First-principles data

compound; system; functional; remark; ΔQ (-2/-3) [amu^½ Å]; largest atom displacement on changing charge state, -2/-3 [angstrom]
m-hafnium oxide; (V(O) + V(O)) complex, on the O site with 4 Hf neighbours at a mean 2.20 Å and the O site with 4 Hf neighbours at a mean 2.20 Å, net spin 0 μB at charge -2 and 1 μB at charge -3; r2SCAN; "the spin is unsure; one charge would lose its carrier to a band"; 1.34; 0.04